Simulation summary

Crystal	Space group	Case	Theory	Result
trigonal LaHfSbO6	#149	(11-20) in-plane biaxial strain of +1%	r2SCAN	ε_zz (z normal to the (11-20) plane) -0.898 %
monoclinic Cu3HgZn	#15	-	PET-OMat-S (machine-learned potential)	cell volume per atom 14.3 Å3/atom
In3Ga4P4As3	R3m	-4.5% biaxial strain in the (0001) plane	PBEsol	strain energy E_s 48.28 meV atom⁻¹; direction-averaged in-plane stress σ_ip (positive for tension) -7.709 GPa
tetragonal Ti4N2O5	#108	-	AM05	m_e* 1.06 mₑ